Computed values

We ran DFT-PBE on neutral hydrogen in an interstitial position in WMoN2 (space group P6_3/mmc) (32-atom simulation cell) and found that its D(E) averaged from about 0.4 eV below to about 0.4 eV above EF is 0.398 states/eV per atom.